Within PET-OMat-S (machine-learned potential), Cd2Ni3Si [R-3m] is found to have a shear modulus (Hill average) of 60.48 GPa, a Young's modulus (Hill average) of 158.4 GPa, an elastic constant C11 of 205.5 GPa, an elastic constant C12 of 95.32 GPa, an elastic constant C13 of 92.27 GPa and an elastic constant C33 of 285.9 GPa. Rb2TeBrCl5 [Cm] was studied in PBEsol, where its bulk modulus equals 11 GPa.